Simulation summary

Calculations on the initial uptake of RuO4 after the inhibitor pivalic acid (100 Pa; a full layer wherever it stays) on bare TiN(100) vs. amorphous SiO2 (4.1 OH nm⁻²) (precursor at 10 Pa) with transition-state theory on r2SCAN+rVV10 (no better than guessing on published processes) (remark: this method missed its lab check on sticking probabilities; first steps on ideal surfaces, not a film's selectivity; one patch of a glass that a learned potential made; the limits are for a further step that takes 1 s or no time; the slab has a lower form; this approach missed its lab check on selectivity; uptake on TiN(100) is rough) yield a lower limit of log10 of the uptake rate on TiN(100) over that on SiO2 (150 °C) of 7.0 and a upper limit of log10 of the uptake rate on TiN(100) over that on SiO2 (150 °C) of 13.8.